Calculated properties

## ZrN (100) surface, no adsorbates, etch step *Zr + *NH2 + HCl(g) → *Zr-Cl + NH3(g) (HCl turning NH2 into NH3; once the site has reacted with 2 HCl), simulation cell with a 1.36 nm² cross-section parallel to the surface
r2SCAN+rVV10 results
remark: not checked against measurements; a better way to the gas may need less
energy to desorb the gaseous product: 1.54 eV

## Si2N2O on Si(001), Si dangling bond (backed by two N and one O) (charge +1; 3.6 Å into the amorphous Si2N2O from the interface; nearest its centre are Si at 0.0 Å, N at 1.6 Å and O at 1.7 Å) in a stack
PBEsol on HSE06 geometries results
remark: atoms' shifts narrowly missed their lab check; one small model of the interface
change in Si 2p binding energy on introducing the defect (initial-state model, single atom, lower in value of 2 kinds of site 3.1 Å from the defect centre): 0.38 eV
defect-induced Si 2p XPS binding energy shift in the initial-state approximation for the one atom of the higher-valued of 2 types located 3.1 Å from the center of the defect: 0.89 eV
defect-induced O 1s BE shift in the initial-state approximation (one atom, 3.4 Å from the defect center): 0.45 eV
defect-induced O 1s BE shift in the initial-state approximation (one atom, 3.7 Å from the defect center): 0.40 eV

## RuF₅(g) + 5/6 Al(CH₃)₃(g) = Ru(s) + 5/6 AlF₃(g) + 5/2 CH₃F(g)
RPBE//rev-vdW-DF2 results
remark: this method missed its lab check, putting depositions too far uphill
ΔE_rxn (electronic): -5.82 eV
free energy change of the reaction at 200 °C, 1 bar of each gas: -6.38 eV
free energy change of the reaction at 300 °C, 1 bar of each gas: -6.52 eV
free energy change of the reaction at 400 °C, 1 bar of each gas: -6.64 eV

## 4H-CSi, F interstitial next to Al incorporated on the Si sublattice, 4H polytype, charge -1, spin 1/2, on the hexagonal site of Si, about C1 symmetry, nucleus: Si with 1 F at 1.83 Å and 4 C at 1.90 to 1.93 Å, 1.9 Å from the atom with the most spin
PBEsol on HSE06 geometries results
remark: this charge is never the stable one; the isotropic part lacks core polarization
isotropic hyperfine interaction with the ²⁹Si nucleus: 16.8 MHz
anisotropic HF interaction constant b for ²⁹Si (defined by A∥ = a + 2b): 0.69 MHz

## NiSi [No. 62], vacancy-assisted La migration, Si sublattice, paired with V_Si, lattice parameters b < a < c
r2SCAN meta-GGA results
remark: not checked against measurements; an upper bound; activation energies built on it missed their lab check
migration energy along [010]: 1.61 eV
upper bound on E_m for in-plane migration in (001): 2.33 eV
upper limit on the migration energy for diffusion in all three dimensions: 2.51 eV

## gas-phase dissociative electron attachment e⁻ + Ru(NH2)(hfac)(CO)2 → Ru(hfac)(CO)2 + NH2⁻, hfac: hexafluoroacetylacetonato
r2SCAN-D4//ωB97X-D3(BJ) results
remark: not checked against measurements
0 K thermochemical limit for the reaction: 1.69 eV

## Pd₂Si [No. 189], free-standing (0001) nanofilm (thickness 1.25 nm), 7-atomic-layer slab, Pd/Si-terminated on both sides with an as-cut spacing of 1.75 Å to the next Pd/Si layer, transport along [11̄00] at 300 K
PBEsol on rescaled r2SCAN geometries results
remark: not checked against measurements
conductance per unit width in the ballistic limit: 4.06 G₀/nm
area-normalized ballistic conductance: 0.254 ×10¹⁵ S/m²
ballistic conductance per unit area relative to bulk: 0.736
(σ/τ)/(σ/τ)_bulk at equal constant τ: 0.862

## SnO₂ (P42/mnm) with a substitutional iodine concentration of 1.1×10²¹ cm⁻³ (2.08% of the oxygen positions), periodic array of neutral dopants, at the undoped r2SCAN lattice, site symmetry m
r2SCAN meta-GGA results
remark: not checked against measurements; another form is close in energy, and other methods may prefer it
mean I nearest-neighbour bond length: 2.577 Å
shortest nearest-neighbour bond length at the iodine atom: 2.522 Å
length of the longest bond between iodine and its nearest neighbours: 2.605 Å
shift of I away from its nominal lattice site: 0.66 Å
average first-nearest-neighbor (1NN) distance at the host site prior to substitution: 2.064 Å
mean Δa/a_0 (free cell): 1.139 %

## amorphous Ga2O3, O atom (of a hydroxyl; neighbours Ga at 1.89 Å (which has 4 O), Ga at 1.92 Å (4 O); H at 0.973 Å; 0.97 Å from the defect) at interstitial H (charge +1; as a hydroxyl; nearest metals Ga at 2.4 Å, Ga at 2.5 Å, Ga at 2.7 Å, Ga at 3.0 Å and Ga at 3.5 Å)
HSE06 ΔSCF on r2SCAN geometries results
remark: a learned potential made the glass; includes a lasting rearrangement of the glass; without the cell's charged background, about 0.2 eV higher per unit of positive charge
O 1s BE shift vs. mean O BE of the defect-free film: 1.67 eV

## hydroxylated α-Al2O3(1-102), with 4.1 terminal OH and 4.1 bridging OH per nm², after adsorbing 3.3 HCl per nm², removal of one surface atom as H2O(g), simulation cell with a 1.22 nm² cross-section parallel to the surface
r2SCAN+rVV10 results
remark: not checked against measurements; an upper bound; the starting surface has a lower form
lowest removal energy found among the sites, with any ligands supplied by the surface: 1.68 eV

## rutile O₂Ti [No. 136], Ir incorporated on the Ti sublattice, charge -1, atom: Ti with 6 O at 1.90 to 2.00 Å, 2.9 Å from the defect
r2SCAN ΔSCF results
remark: such values missed their lab check, which had only other elements
initial-state contribution to the Ti 2p core-level shift relative to the perfect crystal: -0.17 eV

## BAs (F-43m) with Be replacing 1.56% of the B atoms (5.7×10²⁰ cm⁻³), periodically repeated neutral dopants, lattice constants fixed at the undoped r2SCAN values, no SOC
LAK on r2SCAN geometries results
remark: the same calculation in HSE06 missed its lab check
free-hole optical mass m_opt: 0.347 m₀
unscreened plasma energy ħω_p: 1.51 eV